1. Pd3Au3Ag3In5Sn in R3: r²SCAN+SOC (remark: doubtful: it includes the strain energy of another functional's geometry) formation energy referenced to the P3m1 phases of PdAuAgSn2 and PdAuAgIn2 -10.43 meV/atom
2. Pd3Au3Ag3In4Sn2 in R3: HISS (remark: doubtful: the cell and its end members may not have kept one structure) formation energy referenced to the P3m1 phases of PdAuAgSn2 and PdAuAgIn2 -23.38 meV/atom
3. Pd3Au3Ag3InSn5 in R3: HISS (remark: doubtful: the cell and its end members may not have kept one structure) formation energy referenced to the P3m1 phases of PdAuAgSn2 and PdAuAgIn2 -11.45 meV/atom